Computed values

Formula & Symmetry & Case & Functional & Unpaired electrons (charge +1) & Unpaired electrons (charge 0) & Unpaired electrons (charge -1) \\
\hline
SnCuTb3S7 & P63, no. 173 & tin-site antimony & r2SCAN with HSE06 band edges & 0.00 & 1 & 0.00 \\